First-principles data

With DFT (r2SCAN), we obtain for rhombohedral Ti4CN3 [#166] an avg. imaginary dielectric constant from band-to-band transitions (800–2500 nm) of 16.3, an average 700–1350 nm optical absorption per particle volume for a small spherical nanoparticle in water of 5.7 μm² per μm³ and an average 400–700 nm optical absorption per particle volume for a small spherical nanoparticle in water of 28.4 μm² per μm³.